DFT results

aluminium nitride, Mn_Al, charge +1, spin 3/2, about Cs symmetry, nucleus: Al with 4 N at 1.87 to 1.94 Å, 3.13 Å from the atom with the most spin
functional: DFT-HSE06
remark: the isotropic part lacks core polarization
smallest-magnitude principal component of A(²⁷Al): 3.85 MHz
²⁷Al principal hyperfine constant A_ii (middle in magnitude): 3.96 MHz
largest-magnitude principal value of the ²⁷Al hyperfine tensor: 6.38 MHz

α-aluminum(III) oxide in R-3c, Mn_Al, charge +1, spin 3/2, about C3 symmetry, nucleus: Al with 6 O at 1.85 to 1.97 Å, 3.49 Å from the atom with the most spin, mean of 3 alike
functional: DFT-HSE06
remark: the isotropic part lacks core polarization
smallest-magnitude principal component of A(²⁷Al): 0.42 MHz
²⁷Al principal hyperfine constant A_ii (middle in magnitude): 0.45 MHz
largest-magnitude principal value of the ²⁷Al hyperfine tensor: 1.99 MHz